beta-diniobium nitride (space group P3̄1m), Vac_Nb[0] center, 27-atom cell, N-rich
functional: LDA
remark: doubtful: it includes the strain energy of another functional's geometry
ΔEf: 1.41 eV

NbSiC2 (space group P63mc)
functional: LDA
lattice parameter a: 3.161 Å
cell length c: 10.97 Å

trigonal Zn₂MgS₃(112̄0) slab (space group P3m1), 5.8 Å film
functional: HSE06
ionization potential: 6.72 eV

orthorhombic Nb₃TaSb₄ (space group Pmm2), Sb_Ta[0] center, 32-atom cell, from the pure elements
functional: PBE
ΔEf: 2.37 eV

monoclinic Sn₂SiGe₃ (space group Cm)
functional: PET-MAD-S 1.6 (machine-learned potential)
volume per atom: 26.3 Å3/atom

cubic SnKCsCl₆ (space group F4̄3m)
functional: PBEsol
remark: doubtful
reciprocal of the direction-averaged inverse hole effective mass: 1.518 m_e

Hf2ZrSnSe8 (space group P1)
functional: PBE
volume per atom: 23.9 Å3/atom

monoclinic VTaO₅(010) slab (space group P2₁/m), 7.4 Å film
functional: vdW-DF-cx
ionization potential: 6.42 eV

rhombohedral Zn₂HgCd₂S₅(112̄0) slab (space group R3m), 4.0 Å film
functional: LDA
electron affinity χ: 3.98 eV

AuCuSn2 (space group P-6m2), (11-20) surface, 10.6 Å film
functional: r2SCAN
remark: doubtful
electronic density of states near the Fermi level (within about 0.2 eV): 0.368 states/eV per atom

monoclinic ZrHf₃Se₈ (space group P2/m), 2D slab, 1 layer
functional: optB88-vdW
remark: doubtful: it includes the strain energy of another functional's geometry
formation energy: -1.35 eV atom⁻¹

monoclinic W₃TaGeSi₇ (space group Cm), Ti_W center (site 1 of 3), 11.1% Ti
functional: r2SCAN
lattice parameter a: 8.584 Å
b-axis lattice constant: 3.241 Å
cell length c: 12.56 Å
average distance from the dopant site to its 10 nearest neighbors: 2.627 Å
change in cell volume per atom: 0.327 %

tetragonal NiPtCoFe (space group P4/mmm), Ni_Pt[0] center, 32-atom cell, from the pure elements
functional: PET-OMat-S (machine-learned potential)
ΔEf: 0.18 eV

orthorhombic Pt₂Nb(001) slab (space group Immm), 16.9 Å film
functional: PBEsol
electron work function: 5.33 eV

Ba2OI2 (space group Ibam), Se substituting for I, 25% Se
functional: PBE
lattice parameter a: 7.747 Å
b-axis lattice constant: 13.81 Å
cell length c: 6.847 Å
average distance from the dopant site to its 10 nearest neighbors: 3.821 Å
change in cell volume per atom: -3.178 %

BiSbO2Br2 (space group Imma)
functional: LDA
volume per atom: 19.3 Å3/atom